DFT results

formula & case & functional & remark & result \\
\hline
Zr at the coincidence-site interface joining Mo(001) to TiN(001) & one solute atom per 0.79 nm², matched at 8:9 surface cells, rotated by 45°, TiN strained by -0.7% and -0.7% & GGA-PBEsol & not checked against measurements; an idealized interface, with no sites tried inside the TiN & segregation energy from a substitutional site in bulk Mo (negative if bound) (most stable site) -1.46 eV \\
amorphous In-Ga-Zn oxide (In:Ga:Zn = 3:1:2) & O atom (bonded to 1 In, 1 Ga and 1 Zn; 2.87 Å from the defect) at an O vacancy holding one H (charge +1; as H on metal; the missing O was bonded to 1 In and 3 Zn; nearest metals Zn at 2.0 Å, In at 2.1 Å, Zn at 2.4 Å, Zn at 2.5 Å and Zn at 3.4 Å) & HSE06 on r²SCAN geometries & such values missed their lab check; a learned potential made the glass & quadrupole coupling C_Q of ¹⁷O 5.58 MHz \\
B2 MgPd & r2SCAN structure & r²SCAN + Boltzmann transport with a constant mean free path & this method missed its lab check; the lattice has imaginary phonons at 295 K in one or more functionals & ordinary weak-field Hall coefficient at 295 K (negative if electron-like) -0.570 ×10⁻¹⁰ m³/C \\
non-crystalline InGaZnO4 formed by cooling at 270 kelvin per picosecond & O atom (neighbours Zn at 1.93 Å (which has 4 O), Zn at 2.09 Å (4 O), In at 2.18 Å (4 O), In at 2.23 Å (6 O); 3.15 Å from the defect) at an O vacancy (charge 0; the missing O was bonded to 2 In and 1 Ga; nearest metals In at 1.7 Å, In at 1.8 Å, Ga at 2.4 Å, Ga at 3.5 Å and In at 3.7 Å) & HSE06 ΔSCF on r²SCAN geometries & not checked against measurements; a learned potential made the glass; includes a lasting rearrangement of the glass & core-level O 1s binding-energy shift (relative to its element's mean in the defect-free film) -0.18 eV \\
CH2CHC(O)CHC(ads) → CHCHC(O)CHC(ads) + H(ads) on the Ru(0001) surface & - & harmonic transition-state theory on optB88-vdW//rev-vdW-DF2 & the same calculation in rev-vdW-DF2 missed its lab check on barriers & log10 of the forward rate constant in s⁻¹ (200 °C) 8.6; log10 of the forward rate constant in s⁻¹ (300 °C) 9.4; log10 of the forward rate constant in s⁻¹ (400 °C) 9.9; log10 of the backward rate constant in s⁻¹ (300 °C, per site at unit coverages) 7.5 \\
α-AlF3 & Ge_{Al} center & r²SCAN with HSE06 band edges & this method missed its lab check on levels & zero phonon line (hole capture at charge -1) 6.52 eV; relaxation energy (hole capture at charge -1) 2.23 eV; mean phonon energy (hole capture at charge -1) 63 meV; lower bound on the Huang Rhys factor (hole capture at charge -1) 35.5; classical barrier to nonradiative capture (hole capture at charge -1) 2.07 eV; emission width at 300 K (hole capture at charge -1) 0.96 eV \\
gas-phase fragmentation of the IrCl2(OH)⁻ anion to IrCl2⁻ and neutral OH & - & ωB97M-V//ωB97X-D3(BJ) & not checked against measurements & dissociation energy at 0 K 2.49 eV \\
cubic Dy2O3 & Cl_{i} center, in the growth that favours it most, with chemical potentials relative to the elements of -1.25 eV for Cl & r²SCAN with HSE06 band edges & a lower state may be missing; the guest may have taken a host atom's site; the guest's 4f shell is frozen; not checked against measurements & formation energy with Fermi level at valence band top (charge 0) 4.10 eV; formation energy with Fermi level at valence band top (charge -1) 5.69 eV; formation energy with Fermi level in mid gap 2.97 eV \\